We ran r²SCAN+U on MnScInF₆ in P312, #149 and found that its magnetic moment is 0.56 μB/atom.
When Ba₂RhBiN in P4/mmm, #123 is calculated with r²SCAN+rVV10, the states at Fermi level with spin-orbit coupling is 0.36 per eV per atom.
When HgBeS₂ in P-4m2, #115 is calculated with r²SCAN shifted to the HSE06 gap, the refractive index at 589 nm (across c) is 2.82 and the refractive index at 589 nm (along c) is 2.84.
We ran r²SCAN+rVV10 on C₁₂H₁₀Br₂CdN₄S₂ in C2/c, #15 and found that its mean Bader basin volume (Cd) is 17.1 Å³, its mean Bader basin volume (C) is 10.3 Å³, its mean Bader basin volume (N) is 16.9 Å³, its mean Bader basin volume (H) is 4.6 Å³, its mean Bader basin volume (S) is 26.9 Å³ and its mean Bader basin volume (Br) is 35.4 Å³.
We ran r2SCAN meta-GGA on Sr₂Pd₂Ge₃ in Cmcm, #63 and found that its wavelength (dip in reflectance) is 610 nm and its reflectance (dip in reflectance) is 38 %.
When NaCaInBr4 in Imma is calculated with r²SCAN+rVV10, the formation energy is -1.66 eV/atom.
When Th₂Fe₂In in Cmmm, #65 is calculated with r2SCAN meta-GGA, the calculated band gap with spin-orbit coupling is 0.00 eV.
We ran r²SCAN+U shifted to the HSE06 gap on Rb₂MnF₅ in P4/mmm, #123 and found that its onset of direct absorption at 1 per μm is 6.53 eV, its calculated onset above band gap is 2.44 eV, its onset of direct absorption at 10 per μm is 6.85 eV, its direct absorption at 589 nm is 0.00 per μm and its efficiency of an ideal solar cell 0.5 μm thick by direct absorption is 0.0 %.